First-principles data

crystal  symmetry  functional  remark  calculated band gap [eV]  expt.
Mg2AlAsN4  I-4  hybrid DFT (HSE06)  -  4.62  -
barium strontium silicide (BaSrSi)  Pnma  DD-RSH-CAM with spin-orbit coupling  -  0.21  -
lanthanum copper oxide (LaCuO2)  Pnma  DFT (r2SCAN)  -  2.40  -
YThO2N  P3m1  DFT (r2SCAN)  -  3.42  -
titanium nitride (Ti8N7)  Fm-3m  DFT (r2SCAN)  -  0.00  -
lithium silver aluminum telluride (LiAgAl2Te4)  I-4  HSE06+D3  -  2.85  -
ferric fluoride (FeF3)  P6_322  r2SCAN+U  -  3.97  -
Na3In2Hf4N8F  R-3m  hybrid DFT (HSE06)  -  1.43  -
PZT 75/25 (Pb4Zr3TiO12)  I4mm  DFT (r2SCAN)  -  2.71  -
BaSrB12O8N8  C2  hybrid DFT (HSE06)  -  6.07  -
KSbO(OH)4  P-1  hybrid DFT (HSE06)  -  5.25  -
Sr3InAs3  Pnma  hybrid DFT (HSE06)  -  1.15  -
kesterite Ag2ZnGeS4  I-4  DD-r2SCANH with spin-orbit coupling  -  2.44  Ag2ZnGeS4 (phase not stated): band gap 2.5 eV (powder)
wurtzite MgSe  P63mc  DD-r2SCANH with spin-orbit coupling  -  4.52  MgSe (zincblende, F-43m): band gap 4.0 eV
Cu2BeGeSe4  I-4  hybrid DFT (HSE06)  -  1.35  -
Li2In4Se4S  P-3m1  hybrid DFT (HSE06)  -  0.74  -
Ac2Ge2O7  P212121  hybrid DFT (HSE06)  -  5.44  -
SmHS  P6_3/mmc  r2SCANh  4f levels left out  3.00  -
HgAl2SiAs4  I-42m  hybrid DFT (HSE06)  -  1.91  -
copper molybdenum oxide (Cu4MoO5)  I-4  DD-RSH-CAM with spin-orbit coupling  -  1.42  -
Si3As2S3  Imm2  DD-r2SCANH with spin-orbit coupling  -  1.95  -
half-Heusler LuNiBi  -  DFT (r2SCAN)  -  0.21  -
iridium aluminum silicide (IrAlSi6)  R-3  HSEsol  -  0.84  -
gadolinium nickel oxide (GdNi2O5)  Pbam  r2SCAN+U  -  0.89  -
lanthanum dodecaboride (LaB12)  Fm-3m  DFT (r2SCAN)  -  0.00  -
barium indium gallium phosphide (Ba2In3GaP4)  P3m1  G0W0 with spin-orbit coupling  -  0.60  -
FeZnGa2 intermetallic  P4_2/mnm  DFT (r2SCAN)  -  0.00  -
AgGe2AsP2  Cmc2_1  HSE06+D3  -  1.12  -
potassium monoxide (K2O)  P-3m1  HSE06+D3  -  2.72  -
Li2SiS3  Cmc21  hybrid DFT (HSE06)  -  4.13  -
hafnium titanium chromium carbide (HfTiCrC3)  P-6m2  DFT (r2SCAN)  -  0.00  -
Mg2SeS  R-3m  hybrid DFT (HSE06)  -  2.89  -